{"formula": "monoclinic AlB5N4P2", "sg": "Cm", "case": "at 2 gigapascals", "xc": "rev-vdW-DF2", "lattice constant a [Å]": 14.46, "lattice constant b [Å]": 2.800, "lattice constant c [Å]": 8.868, "density [g/cm³]": 2.344, "mean distance to the nearest neighbour [Å]": 1.570, "shortest distance from P to its first shell of neighbours [Å]": 1.773}
{"formula": "orthorhombic KLaO6Ru2", "sg": "Amm2", "case": "(001) in-plane biaxial strain of +2.4%", "xc": "DFT-PBEsol", "lattice constant a [Å]": 7.531, "lattice constant b [Å]": 3.294, "lattice constant c [Å]": 9.900, "density [g/cm³]": 6.439, "mean distance to the nearest neighbour [Å]": 2.095, "shortest distance from Ru to its first shell of neighbours [Å]": 1.876}